First-principles data

formula; case; theory; remark; radial force constant kr between W and each of its 4 nearest Ga neighbours [eV/Å²]; radial force constant kr between W and each of its 6 nearest As neighbours [eV/Å²]
GaAs (gallium arsenide); tungsten in an interstitial position (Wᵢ), neutral; DFT-PBEsol; "from a small supercell, whose images affect the defect strongly; the force constants are rough"; 5.2; 2.4